DFT results

## interstitial F in amorphous InGaZnO4 of low density (5.24 g/cm³), at a site where it rests at charge -1 as a fluoride ion, with F bonded to Zn at 1.96 Å, Zn at 2.07 Å, Fermi level at the conduction band minimum, against ½F2
HSE06 (relaxed in HSE06) results
remark: a learned potential made the glass; not checked against measurements; one site in one model
charged-state formation energy (q = -1): -3.47 eV

## a-SiO₂ with a surface OH coverage of 4.1 per nm², reaction [C4H10O2Si]H* + RuO4 → [C4H10O2Si]ORuO2(OH)* at a full inhibitor layer of butyltrihydroxysilane (bound by Si(nBu)(OH)3 + H* → SiC4H11O2* + H2O; 2.8 per nm²), less one molecule per cell,, 1.45 nm² supercell
r2SCAN+rVV10 results
remark: an unconfirmed saddle; one patch of a glass that a learned potential made; the slab has a lower form
length of the reacting H–O bond in the transition-state structure: 1.13 Å
length of the reacting C–O bond in the transition-state structure: 2.49 Å
length of the reacting C–H bond in the transition-state structure: 1.45 Å

## bare Mo(110), reaction Ta(NtBu)(NMe2)3 → C10H26N4Ta* + H* (by C-H scission; Ta(NtBu)(NMe2)3 = (tert-butylimido)tris(dimethylamido)tantalum), 1.12 nm² cell
rev-vdW-DF2//r2SCAN+rVV10 results
remark: r2SCAN+rVV10 missed its lab check on barriers; crowded by its periodic images
energy barrier with respect to the adsorbed state: 0.66 eV
apparent barrier (transition state vs. separated reactants): -2.97 eV

## polar orthorhombic HfO₂ (space group Pca2₁), (001) film, -1% biaxial strain, homogeneous switching with exchange of the polar and spacer layers
DFT-PBEsol results
remark: the same calculation in r2SCAN+rVV10 missed its lab check; real films switch at far lower fields
intrinsic E_c from the steepest slope of the path (forward): 19.7 MV/cm
intrinsic coercive field from the maximum slope of the switching path, backward: 19.5 MV/cm